Computed values

At the r2SCAN+rVV10 level, the reaction O-Si(OEt)3* + H2O → O-Si(OH)(OEt)2* + EtOH (co-reactant's ligand exchange; following O-H* + Si(OEt)4 → O-Si(OEt)3* + EtOH; the grafted Si is bonded to one O of the surface) on α-cristobalite SiO2(101) with 4.9 single silanols per nm² (1.63 nm² cell) (remark: the saddle covers only part of the step) shows a lower bound on the transition state's imaginary frequency of 668 cm-1.